First-principles data

GaLuO3 in R3m
functional: HSE06
calculated band gap: 2.91 eV

CsRbMgPb in Ama2
functional: HSE12s
calculated band gap: 0.20 eV

Rh4Fe in R-3m, at 12 GPa
functional: r²SCAN
calculated band gap: 0.00 eV

Pb5S2Se2Te in C2/m, uniaxially strained by -2.25% along [010]
functional: GW (G0W0 from HSE06)
calculated band gap: 0.74 eV

Hf5Pd in Cmmm
functional: rVV10
calculated band gap: 0.00 eV

Fe5Ni7 in C2/m
functional: r²SCAN
calculated band gap: 0.00 eV

Mg2BeZn2Te5 in I-4m2
functional: HSE06
calculated band gap: 2.75 eV

La2BiScSe6 in Fm-3m, at 1 GPa
functional: HSEsol
calculated band gap: 1.34 eV

In8Al2P8BiSb in Pm, under biaxial strain of -2% in the (010) plane
functional: vdW-DF2
calculated band gap: 0.17 eV

SrCd4O5 in C2/m
functional: HSE06
calculated band gap: 1.69 eV

FeO4 in I-42m, on the lattice of RuO4
functional: HSE06+D3
remark: doubtful: two programs disagree under rev-vdW-DF2
calculated band gap: 2.10 eV

HfTiS2Se2 in P2/m
functional: HSEsol
calculated band gap: 0.61 eV

NbW3S7Se in P3m1, 2 GPa
functional: rev-vdW-DF2
calculated band gap: 0.00 eV

CdSnP2 in Amm2
functional: HSE06
calculated band gap: 0.00 eV
observed: CdSnP2 (I-42d): band gap 1.23 eV (77 K, direct, A transition, photoluminescence)

TiRuO3 in R3c
functional: EV93
calculated band gap: 0.55 eV

SmAuGe in Cmc2_1
functional: HSE06
calculated band gap: 0.00 eV